DFT results

Crystal  Symmetry  Theory  Phonon free energy at 50 K [meV atom⁻¹]  Phonon free energy at 100 K [meV atom⁻¹]  Phonon free energy at 200 K [meV atom⁻¹]  Phonon free energy at 298 K [meV atom⁻¹]  Phonon free energy at 600 K [meV atom⁻¹]  Phonon free energy at 1000 K [meV atom⁻¹]
B2 HfRu  No. 221  DFT (r2SCAN)  29  26  7  -22  -156  -393
KPuO$_2$(CO$_3$)  No. 194  DFT (r2SCAN)  83  81  68  48  -46  -223
Ca$_2$BiSbO$_6$  No. 146  DFT (r2SCAN)  57  55  45  26  -70  -254
ZrRuI6  P31m  r²SCAN+rVV10  18  10  -21  -63  -237  -528